We ran harmonic transition-state theory on RPBE//rev-vdW-DF2 on the reaction Al(CH3)F2* → Al(CH3)F* + F* on Mo(111) and found that its log10 of the forward rate constant in s⁻¹ at 200 °C is 5.5, its log10 of the forward rate constant in s⁻¹ at 300 °C is 6.8, its log10 of the forward rate constant in s⁻¹ at 400 °C is 7.8, its log10 of the backward rate constant in site⁻¹ s⁻¹ at 300 °C and unit coverages is 9.8 and its reactive sticking coefficient at 300 °C (log10) is 0.0.